First-principles data

Within PBEsol ΔSCF on r2SCAN+rVV10 geometries, a Xe atom (no bond to the surface) of reacted XeF2 (split into Xe (with no bond to the surface) and 2 × F (on Al)) on clean Al(111) surface (at a coverage of 0.91/nm²) (remark: its lab check passed, but had no case like this; other products may be lower) is found to have a core-level Xe 3d5/2 binding energy (from the Fermi level, calibrated to one measured line) of 670.23 eV.